Computed values

hexagonal SrCd6Ag4 [P-6m2]
functional: r²SCAN
bulk modulus K: 62 GPa

tetragonal Ga6P5As [P-4m2], substitutional Se on the P site (Se_P) (site 3 of 3), 1 in 20
functional: r²SCAN
substitution energy: 0.9 eV

tetragonal PtSe(101) [P4_2/m], 9.6 Å film
functional: r²SCAN
specific surface energy: 0.9 J/m2

monoclinic Ge2SbSe3 [P2_1/m]
functional: rMS-RPBEl
remark: doubtful: it includes the strain energy of another functional's geometry
E_form: -0.1 eV/atom